Calculated properties

| formula | symmetry | case | functional | remark | result | experimental value |
|---|---|---|---|---|---|---|
| MgV2Rh3 | P4/mmm | (110) face, 8.0 Å film | HSE12 | doubtful: it includes the strain energy of another functional's geometry | γ_surf 2.01 J/m² | - |
| G-phase Ti6Ni7Al16 | - | Zn_Al defect (12-fold site), 1 in 16 | DFT (PBEsol) | - | density of electronic states g(E) within roughly 0.4 eV on either side of the Fermi level 0.431 states/eV per atom | - |
| AgZnGaTe3 | P1 | - | hybrid DFT (HSE06) | - | theoretical bandgap energy 0.90 eV | - |
| W3Cr | Fm-3m | (110) face, 4.4 Å film | DFT (r2SCAN) | - | electron work function 4.63 eV | - |
| RuCoNi | Pmm2 | - | vdW-DF-cx | doubtful: it includes the strain energy of another functional's geometry | heat of formation 0.12 eV atom⁻¹ | - |
| ordered CuMg0.5Zn0.5P2O7 | C2 | - | BEEF-vdW | doubtful: it includes the strain energy of another functional's geometry | heat of formation -1.94 eV atom⁻¹ | - |
| AgCd2GaSe4 | I-42m | Al_Ga defect, 1 in 5 | vdW-DF3-opt2 | - | theoretical width of the largest electronic gap close to EF 0.367 eV; theoretical gap between the highest occupied and lowest unoccupied levels 0.367 eV | undoped AgCd2GaSe4 (phase not stated): band gap 1.74 eV (77 K, approximate value) |
| Y2Ir3AuSi4 | C222 | - | DFT (PBEsol) | - | density of electronic states g(E) within roughly 0.4 eV on either side of the Fermi level 0.524 states/eV per atom | - |
| ordered Ge0.75Si0.25 | Pmma | Ga_Ge defect (site 3 of 3), 1 in 24 | DFT (r2SCAN) | - | lattice parameter along the a axis 3.975 Å; lattice constant b 3.946 Å; c-axis lattice parameter 11.27 Å; mean dopant-site bond length (CN = 4) 2.420 Å; lattice volume change on a per-atom basis 0.192 % | - |
| In5Ga2N7 | I-4m2 | Sn_In defect (site 1 of 3), 20% Sn | hybrid DFT (HSE06) | - | theoretical width of the largest electronic gap close to EF 0.204 eV; theoretical gap between the highest occupied and lowest unoccupied levels 0.000 eV | - |
| ordered Hf0.8Ti0.2C | I4/m | (100) face, 14.4 Å film | MACE-MPA-0 (machine-learned potential) | - | γ_surf 2.61 J/m² | - |
| Sr2OTe | Cmcm | (110) face, 8.1 Å film | hybrid DFT (HSE06) | - | theoretical direct gap Eg,dir 2.917 eV | - |
| RbK2I3 | P-3m1 | neutral V_I defect (next to 3 K and 3 Rb), 24-atom cell, from the pure elements | MS0 | doubtful: it includes the strain energy of another functional's geometry | E_f 3.78 eV | - |
| WMoCr | P3m1 | (11-20) face, 4.3 Å film | DFT (r2SCAN) | - | electron work function 4.60 eV | - |
| Sn3Ge4 | P1 | As_Sn defect (site 2 of 6), 1 in 12 | DFT (r2SCAN) | - | density of electronic states g(E) within roughly 0.4 eV on either side of the Fermi level 0.157 states/eV per atom | - |
| NbCuAl2 | P4/mmm | Pd_Cu defect, 1 in 8 | hybrid DFT (HSE06) | - | density of electronic states g(E) within roughly 0.4 eV on either side of the Fermi level 0.231 states/eV per atom | - |